We ran PBEsol on InCu4Fe3 [No. 47] (cell parameters taken from Fe3Rh4In) and found that its mean NN distance is 2.534 Å and its average distance from the Cu site to its first coordination shell is 2.758 Å.
We ran MACE-MPA-0 (machine-learned potential) on Ba2CsAsCl2 [No. 187] (uniaxially strained by +0.75% along [11-20]) and found that its lowest zone-centre optic mode frequency (negative when imaginary) is 31.47 cm⁻¹.
We ran PBEsol on SnSSe [No. 9] (uniaxially strained by -0.8% along [010]) and found that its computed direct band gap is 1.238 eV.
We ran LDA on Hf2TiSe6 [P-3m1] (remark: doubtful) and found that its average DOS within approximately ±0.2 eV of the Fermi level is 0.179 states/eV per atom.
When RbBSe3 [No. 14] is calculated with PBEsol, the direction-averaged hole mass mh (harmonic mean) is 1.027 mₑ.
When Nb2TiHfO8 [Pmmm] is calculated with PET-OMat-S (machine-learned potential) (remark: without LO-TO splitting), the highest Γ-point phonon frequency is 745 cm⁻¹.
When Nb2TaC3 [No. 38] is calculated with r2SCAN, the cell volume per atom is 11.6 Å³ per atom.
We ran HSE06@PBE on wurtzite ZnO [No. 186] (biaxially strained by +3% in the (11-20) plane) and found that its computed VBM–CBM gap is 2.22 eV. When unstrained ZnO (P63mc) is measured, the band gap is 3.2 eV (300 K).
When Sn2PbSrO6 [No. 123] is calculated with PBEsol, the cell volume per atom is 13.5 Å³ per atom.
When a sheet of Sn4ZrHfS12 (εxx = +4%, other strain components zero, x ∥ shortest lattice vector) is calculated with PBE, the conduction band minimum below the vacuum level is 5.68 eV.
When Pb2TiHfO6 [P4/mmm] (at 4 GPa) is calculated with r2SCAN, the direction-averaged hole mass mh (harmonic mean) is 0.454 mₑ.
We ran PBEsol on hcp Mg [No. 194] (biaxially strained by -2.4% in the (11-20) plane) (remark: doubtful) and found that its energy difference ΔE with respect to the unstrained lattice is 6.964 meV per atom.